| Compound | Case | Theory | Result |
|---|---|---|---|
| diamond (C) | substitutional iron (Fe_C), charge -1, spin 1/2, about C3v symmetry, nucleus: C with 3 C at 1.49 Å and 1 Fe at 1.75 Å, 1.75 Å from the atom with the most spin | HSE06 hybrid DFT | A_iso(¹³C) -5.68 MHz; dipolar ¹³C hyperfine coupling constant T (A∥ = a_iso + 2T) 17.1 MHz; local spin population from Voronoi analysis 0.124 electrons; net s-electron spin within the atom's projector augmented-wave sphere 0.002 electrons; p-orbital spin population in the atom's PAW sphere 0.078 electrons |
| 4H-SiC | carbon interstitial paired with scandium at the silicon position (C_i–Sc_Si), 4H polytype, charge -2, spin 1/2, on the quasi-cubic site of Si, about Cs symmetry, nucleus: C with 4 Si at 1.86 to 1.94 Å, 2.69 Å from the atom with the most spin, mean of 2 alike | DD-PBE0 on HSE06 geometries | A_iso(¹³C) 37.6 MHz; dipolar ¹³C hyperfine coupling constant T (A∥ = a_iso + 2T) 2.83 MHz; local spin population from Voronoi analysis 0.033 electrons |